Computed values

DFT (r2SCAN) gives Ti2Nb2VB6 (space group Cmmm) an imaginary part of the interband dielectric function at 3 eV of 15 and an imaginary part of the interband dielectric function at 5 eV of 11.